First-principles data

| Formula | Case | Functional | Remark | Ti–V pair migration energy along [-101] (Rh sites) [eV] | Ti–V pair migration energy along [1-21] (Rh sites) [eV] |
|---|---|---|---|---|---|
| Ti diffusion along the coincidence interface of Rh(111) with Ti-terminated TiN(111) | domain-matched at 16:13 surface unit cells, 13.9° twist, TiN carrying strains of -0.4% and -0.4% | DFT (r2SCAN) | this method missed its lab check; an idealized interface; metastable, as the host can rebuild around the defect | 2.06 | 2.06 |